Relaxed structures from a DFT study of Zn on Al's site at the Al core of the 30° Shockley partial in AlAs (F-43m)

They can include metastable forms and reference structures, such as a clean host or a free molecule. Learned potentials proposed many of the starting structures, and made any amorphous part.

The defect in the perfect supercell (Al287As288Zn, charge +1), relaxed in r2SCAN:
576
Lattice="20.8685 -19.675 0 20.8685 19.675 0 0 0 16.0646" pbc="T T T"
As 20.87 -17.217 0
Al 23.188 -16.398 0
As 16.231 -13.938 0
As 23.185 -13.939 0.001
Al 18.551 -13.119 0.001
Al 25.503 -13.12 0.001
As 11.594 -10.66 0
As 18.549 -10.658 0.001
As 25.501 -10.662 0.002
Al 13.913 -9.841 0
Al 20.868 -9.839 0.001
Al 27.819 -9.84 0
As 13.913 -7.379 0
As 20.867 -7.38 0.001
As 27.815 -7.382 0.006
Al 9.275 -6.561 0
Al 16.231 -6.559 0
Al 23.186 -6.561 0.001
As 9.276 -4.1 -0.001
As 16.232 -4.098 0
As 23.188 -4.102 0.001
As 30.149 -4.111 -0.001
Al 4.638 -3.281 0
Al 11.594 -3.28 0
Al 18.551 -3.279 0
Al 25.508 -3.285 0
As 4.639 -0.822 0
As 11.594 -0.818 0
As 18.55 -0.819 0
As 25.507 -0.825 0
As 32.464 -0.825 0.001
As 39.422 -0.82 -0.001
Al 0.003 -0.002 0
Al 6.956 -0.002 0
Al 13.912 0.002 0
Al 20.87 -0.001 0
Al 27.826 -0.008 -0.001
Al 34.783 -0.009 -0.002
As 6.956 2.458 0
As 13.912 2.465 -0.001
As 20.869 2.459 0
As 27.825 2.454 0
As 34.783 2.457 0
Al 9.274 3.28 0.001
Al 16.231 3.284 -0.001
Al 23.188 3.278 0
Al 30.143 3.271 0
Al 37.102 3.275 0
As 9.274 5.741 0.001
As 23.187 5.737 -0.001
As 30.144 5.734 0
Al 11.59 6.569 0
Al 18.549 6.563 -0.001
Al 25.506 6.556 0
Al 32.462 6.553 0
As 25.506 9.015 -0.001
Al 20.867 9.839 -0.001
Al 27.824 9.834 0
Al 13.909 9.868 0.004
As 13.911 12.314 -0.001
As 27.826 12.294 -0.001
Al 16.213 13.106 0.006
Al 23.188 13.116 -0.001
As 23.189 15.575 -0.001
Al 19.711 -16.398 2.008
As 19.708 -13.938 2.009
As 26.664 -13.938 2.009
Al 15.073 -13.12 2.009
Al 22.027 -13.119 2.009
As 15.072 -10.658 2.008
As 22.025 -10.66 2.009
As 28.982 -10.658 2.008
Al 17.391 -9.839 2.009
Al 24.344 -9.841 2.01
Al 31.302 -9.834 2.006
As 10.435 -7.38 2.007
As 17.39 -7.378 2.008
As 24.341 -7.381 2.011
As 31.305 -7.376 2.005
Al 12.753 -6.56 2.008
Al 19.709 -6.559 2.009
Al 26.66 -6.564 2.011
Al 33.637 -6.577 1.999
As 5.798 -4.101 2.007
As 12.754 -4.099 2.007
As 19.709 -4.099 2.008
As 26.666 -4.104 2.009
As 33.623 -4.106 2.006
Al 8.116 -3.281 2.008
Al 15.072 -3.279 2.008
Al 22.029 -3.281 2.009
Al 28.988 -3.291 2.003
Al 35.94 -3.288 2.003
As 1.162 -0.821 2.008
As 8.116 -0.821 2.008
As 15.072 -0.817 2.007
As 22.028 -0.821 2.008
As 28.985 -0.827 2.008
As 35.943 -0.823 2.007
Al 3.48 -0.002 2.008
Al 10.434 -0.001 2.008
Al 17.391 0.001 2.007
Al 24.348 -0.004 2.008
Al 31.303 -0.01 2.009
Al 38.261 -0.004 2.007
As 3.478 2.457 2.008
As 10.434 2.46 2.008
As 17.39 2.462 2.007
As 24.347 2.456 2.008
As 31.304 2.455 2.008
As 38.26 2.458 2.008
Al 5.796 3.277 2.009
Al 12.751 3.282 2.008
Al 19.71 3.28 2.008
Al 26.665 3.274 2.008
Al 33.623 3.273 2.009
As 12.751 5.743 2.007
As 19.709 5.74 2.007
As 26.666 5.734 2.008
As 33.622 5.736 2.008
Al 8.113 6.558 2.009
Al 15.07 6.561 2.008
Al 22.028 6.558 2.008
Al 28.983 6.553 2.008
As 15.072 9.02 2.008
As 22.028 9.017 2.006
As 28.985 9.014 2.007
Al 17.389 9.841 2.007
Al 24.347 9.836 2.007
Al 31.302 9.833 2.008
As 17.4 12.3 2.01
As 24.349 12.295 2.006
Al 19.714 13.117 2.009
Al 26.666 13.114 2.007
As 19.712 15.576 2.007
Al 22.03 16.395 2.007
As 20.869 -17.217 4.016
Al 23.188 -16.398 4.016
As 16.232 -13.938 4.016
As 23.186 -13.938 4.017
Al 18.55 -13.118 4.017
Al 25.505 -13.119 4.017
As 11.594 -10.66 4.016
As 18.549 -10.658 4.017
As 25.504 -10.66 4.017
Al 13.912 -9.84 4.016
Al 20.868 -9.839 4.018
Al 27.823 -9.84 4.016
As 13.912 -7.378 4.016
As 20.866 -7.379 4.018
As 27.824 -7.381 4.017
Al 9.275 -6.561 4.016
Al 16.231 -6.558 4.016
Al 23.185 -6.561 4.019
Al 30.145 -6.566 4.012
As 9.276 -4.101 4.016
As 16.231 -4.097 4.016
As 23.187 -4.101 4.017
As 30.145 -4.104 4.016
As 37.101 -4.1 4.014
Al 4.639 -3.281 4.016
Al 11.594 -3.281 4.016
Al 18.55 -3.279 4.016
Al 25.507 -3.284 4.016
Al 32.465 -3.289 4.012
As 4.639 -0.822 4.016
As 11.594 -0.82 4.016
As 18.55 -0.818 4.016
As 25.506 -0.824 4.017
As 32.465 -0.825 4.016
As 39.42 -0.821 4.015
Al 0.002 -0.002 4.016
Al 6.956 -0.002 4.016
Al 13.912 0.001 4.016
Al 20.869 0 4.016
Al 27.825 -0.008 4.016
Al 34.783 -0.006 4.015
As 6.956 2.458 4.016
As 13.912 2.462 4.016
As 20.869 2.459 4.016
As 27.826 2.454 4.016
As 34.783 2.456 4.016
Al 9.273 3.279 4.017
Al 16.23 3.28 4.016
Al 23.188 3.277 4.016
Al 30.143 3.272 4.016
Al 37.101 3.276 4.016
As 9.274 5.738 4.016
As 16.231 5.74 4.016
As 23.188 5.737 4.015
As 30.144 5.734 4.016
Al 11.591 6.56 4.017
Al 18.55 6.56 4.015
Al 25.506 6.555 4.016
Al 32.462 6.554 4.016
As 11.593 9.02 4.016
As 18.551 9.018 4.015
As 25.507 9.014 4.015
Al 13.912 9.838 4.016
Al 20.87 9.838 4.015
Al 27.825 9.833 4.016
As 13.914 12.297 4.024
As 20.875 12.296 4.016
As 27.827 12.293 4.015
Al 16.232 13.113 4.014
Al 23.191 13.116 4.016
As 23.19 15.575 4.015
Al 18.551 16.393 4.014
Al 19.711 -16.397 6.024
As 19.709 -13.937 6.024
As 26.665 -13.938 6.025
Al 15.072 -13.119 6.024
Al 22.028 -13.118 6.025
As 15.071 -10.658 6.024
As 22.027 -10.659 6.025
As 28.983 -10.658 6.025
Al 10.434 -9.841 6.024
Al 17.39 -9.838 6.025
Al 24.346 -9.84 6.025
As 10.435 -7.38 6.024
As 17.389 -7.378 6.024
As 24.346 -7.38 6.025
As 31.302 -7.378 6.025
Al 12.753 -6.56 6.024
Al 19.708 -6.558 6.025
Al 26.666 -6.563 6.025
Al 33.622 -6.562 6.024
As 5.799 -4.101 6.023
As 12.754 -4.099 6.024
As 19.709 -4.098 6.024
As 26.666 -4.103 6.025
As 33.623 -4.1 6.024
Al 8.116 -3.281 6.024
Al 15.072 -3.279 6.024
Al 22.029 -3.28 6.025
Al 28.986 -3.287 6.024
Al 35.942 -3.284 6.023
As 1.161 -0.821 6.023
As 8.117 -0.822 6.024
As 15.072 -0.817 6.024
As 22.028 -0.821 6.024
As 28.986 -0.825 6.024
As 35.943 -0.822 6.023
Al 3.479 -0.001 6.024
Al 10.434 -0.001 6.024
Al 17.391 0.001 6.024
Al 24.347 -0.003 6.025
Al 31.304 -0.008 6.024
Al 38.261 -0.002 6.023
As 3.479 2.458 6.024
As 10.434 2.459 6.024
As 17.391 2.461 6.024
As 24.347 2.457 6.024
As 31.305 2.454 6.024
As 38.26 2.458 6.024
Al 5.796 3.278 6.024
Al 12.751 3.28 6.024
Al 19.71 3.279 6.024
Al 26.665 3.274 6.024
Al 33.623 3.275 6.024
As 12.752 5.74 6.025
As 19.71 5.739 6.024
As 26.666 5.734 6.024
As 33.623 5.736 6.024
Al 8.114 6.558 6.025
Al 15.07 6.559 6.024
Al 22.029 6.558 6.024
Al 28.984 6.553 6.024
As 15.073 9.017 6.024
As 22.03 9.016 6.023
As 28.985 9.014 6.024
Al 10.434 9.837 6.025
Al 17.391 9.838 6.023
Al 24.348 9.836 6.024
As 17.395 12.297 6.023
As 24.351 12.294 6.023
Al 19.713 13.117 6.023
Al 26.668 13.114 6.024
As 19.712 15.576 6.023
Al 22.03 16.395 6.023
As 20.87 -17.216 8.032
Al 23.188 -16.397 8.032
As 16.232 -13.937 8.032
As 23.187 -13.938 8.032
Al 18.551 -13.117 8.032
Al 25.505 -13.118 8.033
As 11.594 -10.659 8.032
As 18.549 -10.658 8.032
As 25.505 -10.659 8.033
Al 13.912 -9.839 8.032
Al 20.868 -9.838 8.033
Al 27.824 -9.84 8.034
As 13.912 -7.378 8.032
As 20.866 -7.379 8.032
As 27.825 -7.38 8.034
Al 9.275 -6.561 8.032
Al 16.231 -6.558 8.033
Al 23.185 -6.56 8.032
Al 30.146 -6.565 8.037
As 9.276 -4.101 8.032
As 16.231 -4.097 8.032
As 23.188 -4.101 8.033
As 30.145 -4.103 8.033
As 37.102 -4.1 8.031
Al 4.639 -3.281 8.031
Al 11.594 -3.28 8.032
Al 18.55 -3.278 8.033
Al 25.507 -3.283 8.034
Al 32.466 -3.288 8.034
As 4.639 -0.821 8.031
As 11.594 -0.819 8.032
As 18.55 -0.818 8.033
As 25.507 -0.823 8.033
As 32.465 -0.824 8.032
As 39.421 -0.821 8.031
Al 0.002 -0.001 8.031
Al 6.956 -0.001 8.032
Al 13.912 0.001 8.033
Al 20.87 0 8.033
Al 27.826 -0.007 8.033
Al 34.783 -0.005 8.032
As 6.956 2.458 8.032
As 13.912 2.463 8.033
As 20.869 2.459 8.033
As 27.826 2.454 8.033
As 34.783 2.457 8.031
Al 9.273 3.279 8.032
Al 16.231 3.28 8.033
Al 23.188 3.278 8.033
Al 30.143 3.273 8.031
Al 37.101 3.277 8.031
As 9.274 5.739 8.033
As 16.231 5.741 8.033
As 23.188 5.737 8.032
As 30.145 5.734 8.032
Al 11.592 6.561 8.032
Al 18.55 6.56 8.032
Al 25.506 6.555 8.032
Al 32.462 6.554 8.031
As 11.593 9.02 8.034
As 18.552 9.019 8.031
As 25.507 9.015 8.032
Al 13.913 9.839 8.032
Al 20.87 9.838 8.031
Al 27.825 9.834 8.032
As 13.914 12.298 8.024
As 20.875 12.297 8.029
As 27.827 12.294 8.032
Al 16.233 13.114 8.031
Al 23.192 13.116 8.03
As 23.19 15.575 8.031
Al 18.552 16.394 8.032
Al 19.711 -16.397 10.04
As 19.709 -13.937 10.04
As 26.664 -13.938 10.041
Al 15.073 -13.119 10.04
Al 22.028 -13.118 10.04
As 15.072 -10.658 10.04
As 22.026 -10.659 10.04
As 28.983 -10.657 10.042
Al 10.434 -9.841 10.04
Al 17.391 -9.838 10.04
Al 24.345 -9.84 10.041
Al 31.302 -9.834 10.044
As 10.435 -7.38 10.04
As 17.39 -7.378 10.04
As 24.342 -7.381 10.039
As 31.306 -7.375 10.045
Al 12.753 -6.56 10.04
Al 19.709 -6.559 10.041
Al 26.661 -6.563 10.04
Al 33.638 -6.575 10.048
As 5.799 -4.101 10.039
As 12.754 -4.098 10.04
As 19.71 -4.098 10.04
As 26.667 -4.103 10.041
As 33.624 -4.105 10.04
Al 8.116 -3.281 10.04
Al 15.072 -3.279 10.041
Al 22.029 -3.281 10.041
Al 28.989 -3.29 10.045
Al 35.941 -3.286 10.043
As 1.163 -0.82 10.039
As 8.117 -0.821 10.04
As 15.072 -0.817 10.041
As 22.029 -0.821 10.041
As 28.985 -0.827 10.041
As 35.943 -0.822 10.039
Al 3.48 -0.001 10.039
Al 10.434 0 10.04
Al 17.391 0.002 10.041
Al 24.348 -0.003 10.041
Al 31.303 -0.008 10.038
Al 38.261 -0.003 10.04
As 3.479 2.458 10.04
As 10.434 2.461 10.04
As 17.391 2.463 10.041
As 24.347 2.457 10.04
As 31.305 2.456 10.04
As 38.261 2.458 10.039
Al 5.797 3.278 10.04
Al 12.751 3.283 10.041
Al 19.71 3.281 10.041
Al 26.666 3.274 10.041
Al 33.623 3.274 10.039
As 12.751 5.745 10.042
As 19.709 5.74 10.041
As 26.666 5.735 10.04
As 33.623 5.736 10.04
Al 8.113 6.559 10.041
Al 15.07 6.562 10.041
Al 22.028 6.559 10.04
Al 28.984 6.553 10.04
As 15.072 9.021 10.041
As 22.029 9.018 10.04
As 28.985 9.014 10.04
Al 17.389 9.842 10.039
Al 24.347 9.836 10.04
As 17.402 12.3 10.035
As 24.349 12.295 10.04
Al 19.715 13.117 10.037
Al 26.666 13.114 10.04
As 19.713 15.577 10.039
Al 22.031 16.396 10.039
As 20.87 -17.216 12.047
Al 23.188 -16.398 12.048
As 16.232 -13.937 12.048
As 23.186 -13.939 12.048
Al 18.551 -13.118 12.048
Al 25.504 -13.119 12.049
As 11.594 -10.66 12.048
As 18.549 -10.658 12.048
As 25.501 -10.661 12.048
Al 13.913 -9.84 12.048
Al 20.869 -9.839 12.049
As 13.913 -7.378 12.048
As 20.867 -7.379 12.049
As 27.817 -7.381 12.045
Al 9.275 -6.561 12.048
Al 16.232 -6.559 12.049
Al 23.187 -6.561 12.049
As 9.276 -4.1 12.048
As 16.232 -4.098 12.048
As 23.188 -4.101 12.049
As 30.15 -4.11 12.05
As 37.104 -4.1 12.048
Al 4.639 -3.281 12.048
Al 11.594 -3.28 12.048
Al 18.551 -3.279 12.049
As 4.639 -0.821 12.048
As 11.594 -0.818 12.048
As 18.551 -0.818 12.048
As 25.507 -0.824 12.049
As 32.464 -0.823 12.046
As 39.423 -0.82 12.046
Al 0.004 -0.001 12.047
Al 6.957 -0.001 12.048
Al 13.912 0.002 12.049
Al 20.87 0 12.049
Al 27.827 -0.008 12.049
Al 34.783 -0.008 12.048
As 6.957 2.459 12.048
As 13.912 2.465 12.049
As 20.869 2.459 12.048
As 27.825 2.454 12.049
As 34.783 2.458 12.047
Al 9.274 3.28 12.048
Al 16.231 3.284 12.049
Al 23.188 3.278 12.049
Al 30.143 3.271 12.048
Al 37.103 3.276 12.047
As 9.274 5.741 12.049
As 16.23 5.746 12.05
As 23.188 5.737 12.048
As 30.144 5.734 12.049
Al 11.59 6.57 12.049
Al 18.55 6.564 12.048
Al 25.506 6.556 12.048
Al 32.462 6.553 12.048
As 18.549 9.022 12.049
As 25.507 9.015 12.048
Al 20.867 9.84 12.047
Al 27.824 9.834 12.048
Al 13.909 9.869 12.045
As 13.912 12.316 12.048
As 20.871 12.298 12.048
As 27.826 12.295 12.048
Al 16.214 13.106 12.038
Al 23.188 13.116 12.048
As 23.19 15.575 12.047
Al 18.55 16.393 12.047
Al 27.82 -9.84 12.05
Al 30.146 -6.581 12.069
Al 25.509 -3.285 12.05
Al 32.475 -3.298 12.063
As 11.593 9.031 12.055
Al 19.713 -16.396 14.056
As 19.709 -13.936 14.056
As 26.661 -13.941 14.057
Al 15.073 -13.121 14.056
Al 22.029 -13.118 14.057
As 15.072 -10.659 14.056
As 22.026 -10.659 14.057
As 28.976 -10.664 14.058
Al 17.391 -9.839 14.057
Al 24.345 -9.84 14.057
Al 31.285 -9.814 14.057
As 10.435 -7.38 14.056
As 17.39 -7.378 14.056
As 24.344 -7.381 14.057
As 31.307 -7.372 14.058
Al 12.753 -6.56 14.056
Al 19.709 -6.56 14.057
Al 26.665 -6.566 14.058
Zn 33.616 -6.579 14.055
As 5.799 -4.1 14.056
As 12.754 -4.098 14.056
As 19.71 -4.099 14.057
As 26.668 -4.105 14.057
As 33.633 -4.097 14.055
Al 8.116 -3.281 14.056
Al 15.072 -3.279 14.056
Al 22.029 -3.281 14.057
Al 28.991 -3.293 14.057
Al 35.928 -3.285 14.055
As 1.161 -0.821 14.055
As 8.117 -0.82 14.056
As 15.072 -0.817 14.056
As 22.029 -0.821 14.057
As 28.986 -0.828 14.057
As 35.95 -0.814 14.055
Al 3.479 -0.003 14.056
Al 10.434 0 14.056
Al 17.392 0.002 14.057
Al 24.348 -0.004 14.057
Al 31.305 -0.013 14.056
Al 38.267 0 14.055
As 3.478 2.456 14.056
As 10.434 2.463 14.056
As 17.391 2.463 14.056
As 24.347 2.456 14.057
As 31.304 2.453 14.056
As 38.263 2.462 14.056
Al 5.795 3.275 14.057
Al 12.751 3.285 14.056
Al 19.71 3.281 14.056
Al 26.666 3.274 14.057
Al 33.623 3.271 14.056
As 12.752 5.748 14.057
As 19.709 5.741 14.056
As 26.666 5.735 14.056
As 33.622 5.735 14.056
Al 8.109 6.555 14.057
Al 15.068 6.573 14.056
Al 22.028 6.559 14.056
Al 28.983 6.553 14.056
As 15.065 9.035 14.056
As 22.028 9.018 14.055
As 28.985 9.014 14.056
Al 17.385 9.847 14.056
Al 24.346 9.836 14.056
Al 31.302 9.833 14.056
As 17.386 12.305 14.055
As 24.349 12.296 14.055
Al 19.703 13.116 14.055
Al 26.666 13.114 14.056
As 19.712 15.576 14.055
Al 22.029 16.394 14.055
Al 30.143 -6.582 16.046
Al 32.474 -3.3 16.048
As 37.103 -4.101 16.061
As 16.23 5.745 16.063
As 11.593 9.03 16.06
As 18.549 9.022 16.062
As 20.87 12.298 16.062
Al 18.549 16.393 16.063
